Simulation summary

compound & space group & method & result \\
\hline
cubic WFe$_2$Be & Fm$\bar{3}$m & DFT (r2SCAN) & electronic density of states N(E$_F$) with SO coupling 0.38 per eV per atom; atomisation energy per atom including spin-orbit effects 5.04 eV atom⁻¹ \\
NiAg2Au8 & C2/m & DFT (r2SCAN) & electronic density of states N(E$_F$) with SO coupling 0.38 per eV per atom \\
monoclinic Y$_2$Sc$_3$PuS$_6$ & C2/m & DFT (r2SCAN) & electronic density of states N(E$_F$) with SO coupling 0.48 per eV per atom \\
orthorhombic Ir$_5$PtAl$_6$ & Cmmm & DFT (r2SCAN) & electronic density of states N(E$_F$) with SO coupling 0.23 per eV per atom; atomisation energy per atom including spin-orbit effects 5.87 eV atom⁻¹ \\